{"compound": "(101) surface of α-cristobalite SiO2 with 4.9 Q³ silanols/nm²", "system": "band of the symmetric C-H stretch of CH3 bonded to N (4 modes per cell) at the reacting site after the step O-H* + SiMe2(NMe2)2 → O-SiMe(NMe2)2* + CH4, 1.6 nm² per periodic cell", "method": "r2SCAN+rVV10", "remark": "the product may have lower forms", "bond length averaged over the stretching bonds [angstrom]": 1.099, "bond-projected interatomic force constant in Cartesian coordinates [eV/Å²]": 28.1}